Computed values

Calculations on SrGeF6 [Fm-3m, No. 225] with DFT-PBEsol yield a formation energy per atom of -3.07 eV atom⁻¹.

Calculations on YInS2 [R-3m, No. 166] with SOGGA yield a C13 of 31.31 GPa, a C33 of 97.05 GPa, a C44 of 28.61 GPa, a Poisson's ratio νH in the Hill approximation of 0.255, a polycrystalline P-wave velocity of 4.326 km/s and a transverse wave speed cT in a polycrystalline solid of 2.479 km/s.

Calculations on CsCaAs [P4/nmm, No. 129] with DFT-r2SCAN yield a density of 3.680 g/cm3, a mean NN distance of 3.235 angstrom, a unit cell dimension a of 5.190 angstrom, a c-axis length of 8.305 angstrom and a first-shell ⟨d⟩ at the Cs site of 3.748 angstrom.

With HSE12s, we obtain for Mg5Y [Cmmm, No. 65] (sheared by +3.6% between the [001] and [100] axes) a lowest zone-center optical phonon frequency (negative if imaginary) of 135.3 cm⁻¹.

Calculations on MnIrTe [F-43m, No. 216] with DFT (LDA) yield a lowest zone-center optical phonon frequency (negative if imaginary) of 174.5 cm⁻¹.

Calculations on NaAg3HfS4 [P-43m, No. 215] with DFT-PBEsol yield a formation energy per atom of -0.77 eV atom⁻¹.

With DFT-PBEsol, we obtain for PdSnF6 [R-3, No. 148] ((0001) in-plane biaxial strain of +1.5%) a density of states within about 0.2 eV of the Fermi energy of 0.619 states/eV per atom, an E_strained − E_unstrained of 0.144 meV atom⁻¹ and an avg. in-plane stress (+ = tension) of 0.154 GPa.

With QSGW, we obtain for Ge2SSe3 [Cm, No. 8] a theoretical energy gap of 3.14 eV.